Compound; Space group; System; Functional; Remark; Result
aqueous cleavage of the B-O bond of B(OH)2-OPO(OH)2 (a cluster model of borophosphosilicate glass) by OH⁻; -; 3 additional explicit H₂O, etchant at 1 mol L⁻¹, associative reaction path; ωB97M-V/C-PCM//B3LYP-D4; "this method missed its lab check; the change with temperature is unreliable"; log10 of the Eyring rate constant per bond (s⁻¹) at 80 °C and 1 M etchant 9.0
Si-O bond breaking (Ti silicate cluster: Si(OH)3-OTi(OH)3, etchant: HF, solvent: water); -; 3 additional explicit H₂O, etchant at 1 mol L⁻¹, associative reaction path; ωB97M-V/SMD//B3LYP-D4; "this method missed its lab check; the metal has fewer neighbors than in many solids, so may react far more easily than its film; the metal may hold too few waters; forms with a further bridge, which can be much lower, were left out"; "gas-phase electronic contribution to the activation free energy at 25 °C -31.9 kJ/mol; contribution of implicit solvation to the free energy of activation at 25 °C 8.1 kJ/mol; ZPE correction to the activation free energy at 25 °C 14.7 kJ/mol; thermal enthalpy correction to ΔG‡ (excluding ZPE) at 25 °C -5.0 kJ/mol; entropy term (-TΔS) of the free energy barrier at 25 °C 63.1 kJ/mol"
amorphous InGaZnO4 of low density (5.53 g/cm³); -; O atom (bonded to 1 In and 2 Ga at 1.85 to 2.16 Å), defect-free, quenched sample 2; LAK on r2SCAN geometries; "such values missed their lab check; a learned potential made the glass"; ¹⁷O quadrupole coupling C_Q (eQV_zz/h) 3.80 MHz
adsorbate-free Si(100) with p(2×2) dimer buckling; -; PCl3 adsorbed, 1.18 nm² of surface per supercell; optB88-vdW//r2SCAN+rVV10; not checked against measurements; molecular adsorption energy (negative if bound) -0.97 eV
V_O at the 180° (010) domain wall in orthorhombic Pca2_1 Hf0.5Zr0.5O2; -; Pbca-like wall with tetragonal mode reversed and polar layers in registry, layered cation order along c, q = +1, defect at (0.25, 0.25, 0.25) in the nonpolar parent cell, 4-fold coordinated O site, one defect per 53 Å² of wall, wall motion with O passing through the cation plane; r2SCAN on r2SCAN+rVV10 geometries; "not checked against measurements; uncorrected for its images' field, which can attract the wall"; "E_b (wall step through the defect, easier direction) 0.976 eV; energy barrier for the domain wall to step through the defect in the harder direction 1.010 eV; overall energy barrier for the domain wall to pass the defect, easier direction 1.028 eV; maximum cumulative energy rise as the domain wall passes the defect, harder direction 1.033 eV"
gas-phase negative ion formation via e⁻ + CoOBr2 → CoOBr + Br⁻; -; -; ωB97M-V//ωB97X-D3(BJ); "not checked against measurements; the double hybrid and the other functionals disagree"; E_th (thermochemical, 0 K) -2.21 eV
Mo-doped (10-12)[1-210] symmetric tilt GB in hcp Ru; -; areal solute density 1/0.69 nm⁻²; DFT (PBEsol); only its sign in r2SCAN was checked against measurements; effect of solute on work of separation, per solute atom, Rice-Wang (positive = cohesion-enhancing, negative = embrittling), without solute rearrangement to other surface sites 0.11 eV
ilmenite-type LaInO3; -; stress-free, space group R-3; HSE06 on r2SCAN+rVV10 geometries; "not checked against measurements; the ilmenite-type cell's phonons weren't tested"; calculated band-gap energy 4.57 eV
isolated neutral Si–Pt diatomic system; -; CM-frame energies, classical scattering off the repulsive wall of the lowest electronic state found; scalar-relativistic CCSD(T); not checked against measurements; "σ_m at 100 eV 3.92 Å²; σ_m at 300 eV 2.49 Å²; σ_m at 1000 eV 1.31 Å²"
gas-phase dissociative ionization e⁻ + SbH2(NHMe) → SbH2⁺ + NHMe + 2 e⁻; -; -; CCSD(T)//ωB97X-D3(BJ); not checked against measurements; E_th (thermochemical, 0 K) 10.92 eV
the gas-phase dissociative ionization e⁻ + MoCl3(OMe) → MoCl2(OMe) + Cl⁺ + 2 e⁻; -; -; ωB97M-V//ωB97X-D3(BJ); not checked against measurements; E_th (thermochemical, 0 K) 16.31 eV
Al(C2H5)3 adsorbed on Al-terminated θ-CuAl2(001) precovered with 2.2 acac per nm²; -; 1.83 nm² cell, acac: acetylacetonate; RPBE//rev-vdW-DF2; "the same calculation in rev-vdW-DF2 missed its lab check on clean surfaces; the surface itself rearranges; the layer rearranges into a higher form than its reference, and a lower one may exist; the layer has a lower arrangement that the search missed"; adsorbate binding energy (negative = attractive) 1.15 eV
reaction MoHCp2* → MoH(Cp)* + (Cp)* on Si-terminated tetragonal MoSi2(112); -; -; harmonic transition-state theory on r2SCAN+rVV10//rev-vdW-DF2; "the same calculation in rev-vdW-DF2 missed its lab check on barriers; the surface itself rearranges"; log10 of the backward rate constant in site⁻¹ s⁻¹ at 300 °C and unit coverages -8.7
the aqueous oxidation of the Ge-Ge bond of Ge(SiH3)2(OH)-GeH3 (a cluster model of SiGe) by H2O2; -; 3 further explicit waters, etchant at 1 mol/L, one-step oxidation; LC-ωPBE-D3(BJ)/SMD//B3LYP-D4; this method missed its lab check; "relative Gibbs energy of the pre-reactive complex (25 °C, separated reactants as zero) 21.4 kJ/mol; Gibbs energy of the transition state relative to the separated reactants (2 Ge-O bonds form, Ge-Ge breaks, O-O breaks and 2 H transfers, 25 °C) 193.0 kJ/mol; ΔG of the product complex vs. separated reactants (25 °C) -345.3 kJ/mol"
Re(0001) with a terrace Br density of 1.0 per nm²; -; etch step *ReBr2 + *Br → ReBr3(g) (the Re is an adatom, and takes Br from the terrace), periodic surface cell, 1.05 nm² in area; r2SCAN+rVV10; -; zero-point correction to the activation barrier (from an intermediate) -0.01 eV
NbRh; P4/mmm, No. 123; DFT-r2SCAN optimised crystal structure; r2SCAN + Boltzmann transport with a constant mean free path; "this method missed its lab check; the lattice has imaginary phonons at 295 K in one or more functionals"; "ordinary Hall coefficient for B ∥ a and ω_cτ ≪ 1 at 295 K (R_H < 0 for electrons) 0.843 ×10⁻¹⁰ m³/C; low-field ordinary R_H (295 K, H ∥ c) 0.501 ×10⁻¹⁰ m³/C; ordinary Hall coefficient R_0 in the weak-field limit at 295 K, averaged over directions (negative for electron-like carriers) 0.729 ×10⁻¹⁰ m³/C"
free-standing (011) slab of polar orthorhombic (Pca21) Hf0.5Zr0.5O2 with 6 cation layers; -; P ∥ c, alternating Hf/Zr planes, 1 × (OH⁻ on the P+ face, H⁺ on the P− face) adsorbed per 37 Å²; r2SCAN+rVV10; not checked against measurements; "⟨d_M–O⟩ for μ_2-O at the positive polar surface 1.98 Å; average Bader charge of 2-fold coordinated O on the positive polar surface -1.26 e; ⟨d_M–O⟩ for μ_3-O at the positive polar surface 2.10 Å; average Bader charge of 3-fold coordinated O on the positive polar surface -1.30 e; avg. OH–cation bond length (OH bound to 1 cation, positive polar face) 1.94 Å; ⟨q_Bader⟩ for OH coordinated by 1 cation on the positive polar face -0.63 e"
GaAs; F-43m, No. 216; S on As's site at the Ga core of the perfect 60° dislocation, Burgers vector 1/2⟨110⟩, line along ⟨110⟩, glide plane (111), core structure: glide set, with a 5/7 ring and a single period, one defect per 16.0 Å of line; DFT (r2SCAN); -; "nearest-neighbor distance of S at the dislocation core, charge state +1 2.39 Å; Löwdin atomic charge of S at the dislocation core (defect charge state +1) -0.09 e; distance from the dislocation core center to the most stable site, q = +1 4.2 Å; ΔV/V (Voronoi) of its most favorable site in the clean core (q = +1) -4.8 %"
interstitial C at the coincidence interface of tetragonal MoSi2(110) with TiN(001); -; 1 solute per 1.06 nm², 6:12 surface unit cell match, twist angle 1.7°, TiN strain 2.7% and -3.8%; DFT (r2SCAN); "not checked against measurements; an idealized interface, with no sites tried inside the TiN"; lowest segregation energy relative to an interstitial site in bulk MoSi2 (negative = favored) -3.67 eV
clean W(110) surface; -; "reaction HfCp(NMe2)3 → Hf(C5H5)(NMe2)2* + NMe2* (HfCp(NMe2)3 = (cyclopentadienyl)tris(dimethylamido)hafnium) at a full inhibitor layer of butanal (bound by butanal → C4H7O* + ½ H2; 4.0 per nm²), surface cell area 1.48 nm², p = 10 Pa"; transition-state theory on rev-vdW-DF2//r2SCAN+rVV10; "not checked against measurements; from a constrained structure, not a true saddle; the inhibitors move aside, over an unknown barrier; with estimated vibrations"; log10 k_fwd (k_fwd in s⁻¹, adsorbed reactant) at 250 °C -28.0
clean Ir(111) surface; -; "surface Ir atom (bonded to 9 Ir, and to Cl and Zr of the adsorbate; 0.1 Å above the adsorbate-free surface's top heavy atom) beside intact adsorbed ZrCl4, at a coverage of 0.98/nm²"; r2SCAN ΔSCF on r2SCAN+rVV10 geometries; its lab check passed, but had no case like this; "Ir 4f7/2 binding energy (referenced to the Fermi level, calibrated to one measured line) 60.52 eV; ΔBE(Ir 4f7/2) vs. the substrate peak -0.29 eV; ΔBE_initial(Ir 4f7/2) vs. substrate peak -0.33 eV; screening component of the substrate-referenced iridium 4f7/2 binding-energy shift 0.04 eV"
amorphous In-Ga-O with In:Ga = 2:1; -; "O atom (bonded to 3 In and 1 Ga; 3.30 Å from the defect) at interstitial H (charge -1; as a hydroxyl; nearest metals Ga at 2.4 Å, In at 2.6 Å, In at 2.6 Å, Ga at 2.8 Å and In at 2.9 Å)"; DFT (r2SCAN); "such values missed their lab check; a learned potential made the glass; metals trap two of the electrons, and in HSE06 such forms are almost never as stable as charge +1"; "¹⁷O quadrupole coupling C_Q (eQV_zz/h) -2.80 MHz; asymmetry parameter of the nuclear quadrupole interaction 0.26"
one Pb atom on free-standing monolayer 1H-WS2 with one S vacancy in the upper face; -; -; r2SCAN+rVV10; this method missed its lab check; "−ΔE_ads at the most stable site, relative to the free atom 2.96 eV; energy at the top of the pass-through barrier, relative to the atom far from the sheet 5.83 eV; E_f at the lowest-energy site (μ_Pb = bulk Pb) 0.14 eV; saddle-point energy for Pb permeation through the sheet, relative to bulk Pb 8.93 eV; energy at the most stable site relative to an adatom on the pristine sheet -2.01 eV; transition-state energy for passing through the sheet, relative to an adatom on the pristine sheet 6.78 eV"
SrF2(111); -; reaction Sr* + 2 F* + 2 Sn(acac)2(g) → Sr vacancy + Sr(acac)2(g) + 2 SnF(acac)(g) at a top Sr atom (originally bonded to 7 F), periodic surface cell, 1.29 nm² in area; RPBE//r2SCAN+rVV10; r2SCAN+rVV10 missed its lab check on which materials etch; ΔE_rxn per atom removed (overall reaction) 3.21 eV
H3O⁺-mediated hydrolysis of the Si–C bond of the SiC or SiCO model cluster Si(OH)3-CH2SiH3 in water; -; 4 extra explicit H2O, [etchant] = 1 M, direct route, no adduct; ωB97M-V/SMD//B3LYP-D4; "this method missed its lab check; probably too high, as the hydronium must stay beside the bond"; "Gibbs energy of activation at 25 °C taken as the largest increase from the reactants or any preceding minimum 160.7 kJ/mol; log10 of the Eyring rate constant per bond (s⁻¹) at 25 °C and 1 M etchant -15.4; log10 k_Eyring (second order, per bond, k in L mol⁻¹ s⁻¹, dilute limit, 25 °C) -15.4"
free-standing (101) slab of polar orthorhombic (Pca21) HfO2 with 16 cation layers; -; uncapped clean surfaces, c-axis polar, sides named for the polarization inherited from the bulk on cutting; r2SCAN+rVV10; "not checked against measurements; the film left that phase as it relaxed, and what it became depends on the search; the phase may yet survive in DFT; a lower form may have been missed"; "effective coordination number in cation layer 1, counted from the positively polarized surface 4.7; effective coordination number in cation layer 2, counted from the positively polarized surface 5.8; effective coordination number in cation layer 3, counted from the positively polarized surface 6.1; effective coordination number in cation layer 4, counted from the positively polarized surface 6.0; effective coordination number in cation layer 5, counted from the positively polarized surface 6.1; effective coordination number in cation layer 6, counted from the positively polarized surface 6.3"
amorphous-state HfF4; -; reaction HfI* + 3 F* → Hf vacancy + HfF3I(g) at a top Hf atom (originally bonded to 6 F), periodic surface cell, 1.39 nm² in area; HSE06-D3(BJ)//r2SCAN+rVV10; "not checked against measurements; one site of one small amorphous model"; energy to desorb the etch product 2.80 eV
gaseous SnEtCl2; -; name: dichloro(ethyl)tin; PBE0-D3(BJ)//ωB97X-D3(BJ); not checked against measurements; "IE_v 8.49 eV; adiabatic ionization energy 7.66 eV; vertical first electron affinity 2.32 eV; EA (adiabatic) 2.94 eV; vertical electron detachment energy of the anion 3.30 eV"
HfSiO4; I41/amd; Sb on Si's site; hybrid DFT (HSE06); this charge state isn't settled; "shortest Sb–O bond length, q = -3 2.01 Å; displacement of Sb from the lattice site in charge state -3 0.92 Å"
[Cd(H2O2)(OH)2(H2O)3] in aqueous solution; -; "octahedral, singlet, ligand bound by 1 OH, protonated at O and coordinated O; ligand, in any protonation state: peroxide"; ωB97M-V/SMD//B3LYP-D4 with 12 explicit outer waters; a species often fell apart among outer waters; total outer-water charge (IAO) 0.04 e
amorphous In-Ga-Zn oxide (In:Ga:Zn = 1:3:6); -; "Zn atom (bonded to 4 O; 3.50 Å from the defect) at interstitial H (charge -1; as H on metal; nearest metals Zn at 1.6 Å, Zn at 1.7 Å, Zn at 2.7 Å, Zn at 3.0 Å and Zn at 3.0 Å)"; DFT (r2SCAN); "such values missed their lab check; a learned potential made the glass; usually not the lowest form at this charge"; "⁶⁷Zn C_Q 37.4 MHz; asymmetry parameter of the nuclear quadrupole interaction 0.71"
cyclo-CH(Si)CHCHCHCH adsorbed on the Si/Ti-terminated Ti5Si3(0001) surface; -; -; optB88-vdW//rev-vdW-DF2; "the same calculation in rev-vdW-DF2 missed its lab check; the program warned about an electronic state; some starts fell apart, so it may be short-lived"; ΔE_form with SiH4, CH4 and H2 gases as the energy reference 4.63 eV